Calculated properties

With r²SCAN, we obtain for neutral interstitial magnesium in ordered Mg0.5Cd0.5S (space group R3m) (32-atom supercell, elemental reference states) a formation energy of 1.80 eV.

With r2SCAN+SOC, we obtain for Mg10LaPd2 (space group P-1) a density of states within about 0.4 eV of the Fermi level of 0.489 states/eV per atom.

With SOGGA, we obtain for ScPd2In7 (space group I4/mmm) a density of states within about 0.4 eV of the Fermi level of 0.356 states/eV per atom.

With GGA-PBEsol, we obtain for the (100) surface of Mg4Bi2N (space group I4/mmm) (thickness t = 8.7 Å) a work function of 4.12 eV.

Calculations on the (11-20) surface of TiCoAl2 (space group R-3m) (thickness t = 8.3 Å) with WC yield a net magnetic moment of 0.35 μB/atom.

Calculations on the (010) surface of ScTiN (space group Pnma) (thickness t = 9.4 Å) with HSE yield a work function of 3.01 eV.

With HSE12s, we obtain for Pd2NiAu (space group R-3m) a theoretical band gap of 0.00 eV.

With SevenNet-0 (machine-learned potential), we obtain for a neutral missing germanium atom in ordered Ge0.125Si0.875 (space group Pmn2_1) (32-atom cell, Si-rich growth conditions) a formation energy of 1.70 eV.

With HSE, we obtain for sulfur substituting for tellurium (next to 2 Pb and 4 Sn) in PbSnSeTe (space group P2/m) (25% S-doped) a theoretical gap between filled and empty levels of 0.086 eV.

With HSE, we obtain for the (11-20) surface of Ta3Cu2Al3 (space group P3m1) (thickness t = 10.9 Å) a work function of 4.37 eV.

With HSE, we obtain for the (100) surface of Sc2S2Se (space group Immm) (11.1 Å film) a mean distance to the nearest neighbour of 2.481 Å, a distance between the film's outermost nuclei of 9.669 Å and a shortest distance between two atoms of 2.360 Å.

With r²SCAN, we obtain for gallium substituting for indium in Mg2HfIn (space group P4/mmm) (1 in every 8 substituted) a lattice constant a of 4.297 Å, a lattice constant c of 4.505 Å, a mean distance from the doped site to its 12 nearest neighbours of 3.052 Å and a change in volume per atom of -1.124 %.

Calculations on MnFeB3 (space group Cmcm) with HSE yield a net magnetic moment of 1.06 μB/atom.

With r2SCAN+D3(BJ)-ATM, we obtain for a neutral N interstitial in HfTa4Nb2C7 (space group C2/m) (28-atom cell, from the pure elements) a formation energy of 3.65 eV.

Calculations on sulfur substituting for arsenic in 2H-GaAs (1 in every 24 substituted) with MACE-MPA-0 (machine-learned potential) yield a substitution energy of -0.23 eV.

With r²SCAN, we obtain for neutral interstitial yttrium in CaYZn4 (space group Immm) (24 atoms/cell) a largest shift of a host atom of 0.695 Å.